{"compound": "triclinic LuMoO4Cl", "space_group": "P-1", "system": "+1% biaxial strain in the (001) plane", "method": "r2SCAN meta-GGA", "ΔE vs. the undeformed cell [meV per atom]": 1.710, "mean in-plane normal stress in the tension-positive convention [GPa]": 1.587}
{"compound": "monoclinic strontium lead telluride SrPb5Te6", "space_group": "C2/m", "system": "at 4.5 GPa", "method": "HSE06 hybrid DFT", "computed minimum direct energy gap [eV]": 1.408}
{"compound": "tetragonal intermetallic TiTa2Cr", "space_group": "P4/mmm", "method": "HSE06 hybrid DFT", "computed energy gap [eV]": 0.00}
{"compound": "orthorhombic YAgSSe", "space_group": "Cmm2", "method": "BEEF-vdW", "min. optical phonon freq. at Γ (imag. as negative) [cm^-1]": 32.78}
{"compound": "orthorhombic Ag2PbSTe2", "space_group": "Cmc21", "method": "GGA-PBEsol", "density of states N(E) averaged over approximately E_F ± 0.4 eV [states/eV per atom]": 0.615}
{"compound": "monoclinic zinc palladium silicide ZnPd2Si2", "space_group": "C2/m", "method": "r²SCAN+SOC", "computed energy gap [eV]": 0.00}
{"compound": "monoclinic ordered SrSn2Te2.5S0.5", "space_group": "C2/m", "method": "r2SCAN meta-GGA", "D_calc [g/cc]": 5.555, "mean NN distance [Å]": 3.106, "a-axis lattice constant [Å]": 7.821, "b-axis lattice constant [Å]": 13.66, "lattice constant c [Å]": 7.824, "angle between the a and c axes of the conventional cell [°]": 109.2}
{"compound": "monoclinic In4Al3P6Sb", "space_group": "Cm", "method": "evGW@r²SCAN", "computed minimum direct energy gap [eV]": 2.066}
{"compound": "hexagonal intermetallic TiAg3", "space_group": "P63/mmc", "system": "+1% biaxial strain in the (0001) plane", "method": "HSE06 hybrid DFT", "density of states N(E) averaged over approximately E_F ± 0.2 eV [states/eV per atom]": 0.434, "spin polarization near E_F [%]": 11.24, "maximum atom-resolved spin moment [μ_B]": 1.572}
{"compound": "HfZr3O8", "space_group": "I-42m", "method": "HSE06 hybrid DFT", "computed minimum direct energy gap [eV]": 5.882}
{"compound": "monoclinic CsRb5Cl2Br4", "space_group": "C2/m", "method": "HSE06 hybrid DFT", "V/N [Å³ per atom]": 41.7}
{"compound": "MnP-type zirconium monotelluride", "space_group": "Pnma", "method": "GGA-PBEsol", "enthalpy of formation [eV/atom]": -0.95}